{"compound": "InGa3N3As", "space_group": "#156", "method": "PET-OMAD-S (machine-learned potential)", "elastic constant C44 [GPa]": 47.02, "VRH Poisson's ratio": 0.322, "empirical Vickers hardness estimate [GPa]": 7.186, "longitudinal wave speed cL in a polycrystal [km/s]": 5.427, "transverse elastic wave velocity in the polycrystal [km/s]": 2.781, "θD^el [K]": 377.1}
{"compound": "BaCd2P2", "space_group": "P-3m1", "method": "PET-OMAD-S (machine-learned potential)", "elastic constant C44 [GPa]": 30.95, "VRH Poisson's ratio": 0.254, "longitudinal wave speed cL in a polycrystal [km/s]": 4.136, "transverse elastic wave velocity in the polycrystal [km/s]": 2.376, "θD^el [K]": 269.6}
{"compound": "NaSr2CBr", "space_group": "#99", "method": "PET-MAD-S 1.6 (machine-learned potential)", "elastic constant C44 [GPa]": 6.19}
{"compound": "In", "space_group": "I4/mmm", "method": "DFT (PBEsol)", "elastic constant C44 [GPa]": 7.79, "lab value": "C44 = 6.51 GPa (tetragonal, single crystal)"}
{"compound": "K2SbNbO6", "space_group": "P4/mmm", "method": "PET-OMat-S (machine-learned potential)", "elastic constant C44 [GPa]": 91.55, "VRH Poisson's ratio": 0.211, "longitudinal wave speed cL in a polycrystal [km/s]": 7.824, "transverse elastic wave velocity in the polycrystal [km/s]": 4.735, "θD^el [K]": 659.4}
{"compound": "B1 InP", "method": "DFT (PBEsol)", "elastic constant C44 [GPa]": 28.33, "VRH Poisson's ratio": 0.302, "longitudinal wave speed cL in a polycrystal [km/s]": 4.790, "transverse elastic wave velocity in the polycrystal [km/s]": 2.549, "θD^el [K]": 310.7, "lab value": "InP (F-43m): Poisson's ratio = 0.36, longitudinal speed of sound = 4.99 km/s, Debye temperature = 321 K; InP (zincblende, F-43m): transverse speed of sound = 3.1 km/s (300 K)"}
{"compound": "MgCdSc4O8", "space_group": "#216", "method": "DFT (PBEsol)", "elastic constant C44 [GPa]": 82.69, "VRH Poisson's ratio": 0.315, "longitudinal wave speed cL in a polycrystal [km/s]": 7.514, "transverse elastic wave velocity in the polycrystal [km/s]": 3.905, "θD^el [K]": 561.7}
{"compound": "NaLiPdH4", "space_group": "I-4m2", "method": "PET-OMAD-S (machine-learned potential)", "elastic constant C44 [GPa]": 6.72}